compound, space group, case, method, remark, result
olivine lithium iron(II) phosphate, -, under biaxial strain of +0.8% in the (100) plane, PET-OMat-S (machine-learned potential), not the ground state, "strain energy E_s 0.648 meV atom⁻¹; average in-plane normal stress (+ tensile, − compressive) 1.192 GPa"
Au3PdCu4Sn4, Amm2, -1.5% strain applied along the [100] axis, PBE, doubtful, strain energy E_s 1.662 meV atom⁻¹
CdTeMoO6, -, "atomically thin sheet, biaxially strained in plane by +1%", LDA, -, strain energy E_s 1.332 meV atom⁻¹; average in-plane stress (tensile positive) 1.664 N/m
HfZr3O8, C2/m, "-4.5% uniaxial strain along [010], other dimensions held", PBEsol, -, strain energy E_s 41.18 meV atom⁻¹; axial stress under uniaxial loading (tensile positive) -23.60 GPa
CoNi5Al6, P2/m, "(001) plane strained biaxially by -2.4%, remaining dimensions unchanged", EAM (force field), -, "strain energy E_s 16.46 meV atom⁻¹; average in-plane normal stress (+ tensile, − compressive) -10.02 GPa"
ordered Ge0.5Si2.5N4, R-3m, under biaxial strain of +2.4% in the (0001) plane, SevenNet-0+D3(BJ) (machine-learned potential), -, "strain energy E_s 23.26 meV atom⁻¹; average in-plane normal stress (+ tensile, − compressive) 16.97 GPa"
GeSi2N4, Pm, under biaxial strain of -1.2% in the (100) plane, LDA, -, "strain energy E_s 4.393 meV atom⁻¹; average in-plane normal stress (+ tensile, − compressive) -5.277 GPa"
Zn5S2Se2Te, R3m, +0.8% biaxial strain in the (0001) plane, Stillinger-Weber (force field), -, "strain energy E_s 1.605 meV atom⁻¹; average in-plane normal stress (+ tensile, − compressive) 1.388 GPa"
Pt2GeSi, P21/m, +2.25% shear strain between [010] and [001], SevenNet-l3i5 (machine-learned potential), -, strain energy E_s 0.701 meV atom⁻¹; shearing stress (τ) 0.610 GPa
rock salt lead monoselenide, Fm-3m, "(001) plane strained biaxially by +2%, remaining dimensions unchanged", r2SCAN, -, "strain energy E_s 9.239 meV atom⁻¹; average in-plane normal stress (+ tensile, − compressive) 2.486 GPa"
ordered In0.4Ga0.6As, R3m, under biaxial strain of +1% in the (0001) plane, PBE, -, "strain energy E_s 1.793 meV atom⁻¹; average in-plane normal stress (+ tensile, − compressive) 1.145 GPa"
AgAsO2, C2, +1% uniaxial strain along [001], PET-OMat-S (machine-learned potential), -, strain energy E_s 0.226 meV atom⁻¹; axial stress under uniaxial loading (tensile positive) 0.433 GPa